Calculations on a Ga atom (bonded to 5 O; 3.21 Å from the defect) at an O vacancy holding two H (charge 0; as two H on metals; the missing O was bonded to 1 In and 2 Ga; nearest metals Ga at 1.8 Å, In at 2.2 Å, Ga at 2.4 Å, Ga at 3.4 Å and Ga at 3.8 Å) in amorphous multicomponent oxide with In, Ga and Zn cations in a mole ratio of 2:3:1 with r2SCAN (remark: not checked against measurements; a learned potential made the glass; with the core hole its sign may differ) yield an initial-state Ga 1s core-level shift (CLS) from the mean Ga binding energy in the defect-free film of 0.57 eV and a defect-induced initial-state shift in the Ga 1s binding energy of the same atom of 0.07 eV.
With harmonic transition-state theory on RPBE//rev-vdW-DF2, we obtain for the reaction Ru(PhEt)(chd)* + O* → Ru(PhEt)* + cyclo[CH(O)CH2CH2CHCHCH]* on Ru(10-11) (PhEt: ethylbenzene, chd: 1,3-cyclohexadiene) (remark: a lower path, on which other bonds change too, may exist; the path's real top is probably higher; only an estimate, as no saddle converged) a common logarithm of the rate constant of the back reaction in s⁻¹ per site, at 300 °C and unit coverages of -41.7.